[r2SCAN meta-GGA] Zr₃MgSrCN₄ [R3m, rhombohedral]: shear modulus = 128 GPa, Young's modulus = 313 GPa